Simulation summary

Compound; Space group; Theory; Electronic density of states near the Fermi level (within about 0.4 eV) [states/eV per atom]
cubic ThGa12; #225; AM05; 0.374